First-principles data

When Bi2F2Rb2S3 [No. 12] is calculated with r2SCAN+rVV10, the ⟨V_Bader⟩(Rb) is 26.1 Å³, the ⟨V_Bader⟩(Bi) is 21.3 Å³, the ⟨V_Bader⟩(S) is 32.0 Å³ and the ⟨V_Bader⟩(F) is 15.9 Å³.